Calculated properties

DFT-r2SCAN predicts that Fe at the Hf position in hafnium zirconate (HfZrO4) (Pc, #7) (total magnetic moment 4 μB for q = +2 and 5 μB for q = +1, metastable configuration at q = +1) (remark: the same atoms are lower as another defect; the host itself traps this carrier about as well; this method missed its lab check) has a (+2/+1) charge transition level above the VBM of 0.49 eV and a (+2/+1) charge transition level below the CBM of 3.97 eV.
DFT-PBEsol gives Au migration by the vacancy mechanism in Ni (Fm-3m) (path: the lowest for long-range travel, on Ni's site, paired with a vacancy of Ni) a migration energy barrier of 1.24 eV.
r2SCAN+rVV10 predicts that the reaction Si-C + CH3OH → Si-OCH3 + H-C of one molecule with one Si-C bond in amorphous hydrogenated silicon carbide (a-SiC:H) containing 42 at.% hydrogen (Si40C44H60 model) (scission of one typical 1.86 Å bond, first shell of attacked Si: 1 H + 3 C, of departing C: 4 Si, Si–C–Si angles involving this bond 95°, 104° and 109°) (remark: the glass is a bond-switching model) has a ZPVE contribution to the reactant-complex energy (w.r.t. the infinitely separated molecule and glass) of 0.11 eV, a zero-point energy (ZPE) contribution to the transition state energy, referenced to the isolated molecule and the empty glass of -0.01 eV and a ZPE correction to the reaction energy (from the gas-phase molecule and pristine glass) of 0.10 eV.
DFT-HSE06 predicts that O interstitial near the m-HfO2(001)/a-SiO2 interface (0.3 Å into the monoclinic HfO2 from interface 2, bonded to 2 Si at charge +2, bonded to 2 Si at charge -2) (remark: one site in one model; the defect moves or rebonds away from this site) has a M_tot (spin) for charge state -2 of 0.00 Bohr magnetons, a minimum bond length at the O atom (O–Si bond), charge state -2 of 1.584 Å and a q_IAO(O), charge state -2 of -0.92 e.
DFT-r2SCAN predicts that an ordered alloy with zirconium at a site fraction x = 1/16 on the molybdenum sublattice of molybdenum (Mo) (Im-3m, #229) (neutral Mo15Zr supercell, space group Pm-3m, uniaxial tension along [100], transverse stresses relaxed) has a length of the most stretched Mo–Mo bond at 11.2% tensile strain of 3.646 Å, a length of the most stretched Mo–Mo bond at 12.5% tensile strain of 3.709 Å, a length of the most stretched Mo–Mo bond at 15% tensile strain of 3.847 Å and a length of the most stretched Mo–Mo bond at 17.5% tensile strain of 3.985 Å.
PW6B95-D3(BJ)//ωB97X-D3(BJ) predicts that the reactant complex of the gas-phase ligand exchange SiH2I2 + Al(N(CH3)2)3 → SiHI2N(CH3)2 + AlH(N(CH3)2)2 (calculated as a singlet) (remark: not checked against measurements) has an enthalpy minus the summed enthalpies of the isolated reactants, all at 298 K of -50.8 kJ/mol.
LAK on r2SCAN geometries predicts that GaN (space group P63mc) doped with 1.2×10²¹ cm⁻³ Ca (2.78% of the Ga sublattice) (neutral dopants in a periodic supercell, undoped r2SCAN lattice parameters, without SOC) (remark: not checked against measurements; its carriers are neither clearly free nor bound; the valence band edge is ill-defined) has a theoretical mean energy of the in-gap dopant band (minority spin, VBM = 0) of 0.18 eV, a theoretical lower edge of the minority-spin impurity band in the gap relative to the VBM of 0.14 eV, a theoretical energy from the top of the valence band to the top of the minority-spin impurity band within the bandgap of 0.20 eV, a degree of filling of the minority-spin dopant band in the forbidden gap of 10 %, a degree of localisation on Ca of the minority-spin impurity band in the gap of 7 % and a percentage of the dopant-induced minority-spin band in the gap residing on the atoms next to calcium of 46 %.
r2SCAN on HSE06 geometries gives Co at the Ti position in anatase titanium(IV) oxide (I4_1/amd, #141) (charge 0, spin 1/2, about C2v symmetry, nucleus: O with 1 Co at 1.92 Å and 2 Ti at 1.92 Å, 1.92 Å from the atom with the most spin) (remark: a lower, rearranged state exists) a Voronoi atomic spin population ρ of -0.006 electrons.
PBEsol on rescaled r2SCAN geometries predicts that a single Br atom inserted into amorphous Ta36Si14N50 (ensemble average over cells, no zero-point contribution) (remark: not checked against measurements; a most stable site has a host atom moved to another place, and a lower one may have been missed; one hop may have a higher saddle; an unconverged hop may be higher; leaves out a cell with no converged saddle; for H in metallic glasses such barriers are mostly above the measured ones; a learned potential made the glass) has a diffusivity activation energy (E_a) of 4.16 eV.
r2SCAN on r2SCAN+rVV10 geometries gives a surface Si atom (bonded to 3 O, and to O of the adsorbate; 2.4 Å below the adsorbate-free surface's top heavy atom) beside reacted O3 (turned into ClO3 (with Cl from the slab, on Si)) on α-cristobalite SiO2(101) at a surface chlorine coverage of 4.9 nm⁻² (surface concentration Γ = 0.61 nm⁻²) (remark: other products may be lower) a Bader atomic charge q(Si) in the electronic ground state of 3.22 e and a Bader atomic charge q(Si) in the core-hole final state, hole charge counted of 3.47 e.
DD-PBE0 on HSE06 geometries predicts that Be at the Al position neighboring Ti at the Al position in aluminium nitride (AlN) (charge -1, spin 1/2, about Cs symmetry, nucleus: Al with 4 N at 1.87 to 1.92 Å, 3.26 Å from the atom with the most spin, mean of 2 alike) (remark: the sign means little, as η is near 1) has an aluminum-27 nuclear quadrupole coupling eQV_zz/h of 3.23 MHz.
r2SCAN ΔSCF gives an O-site vacancy neighboring a H interstitial defect in alpha-quartz germanium oxide (charge -1, atom: O with 2 Ge at 1.73 to 1.83 Å, 2.8 Å from the defect) (remark: such values missed their lab check) an O 1s core-electron binding energy shift (ΔCEBE) relative to the pristine lattice of -1.36 eV, an O 1s BE shift due to initial-state effects, relative to the perfect lattice of -1.14 eV and a core-hole screening component of the oxygen 1s XPS chemical shift vs. the defect-free crystal of -0.22 eV.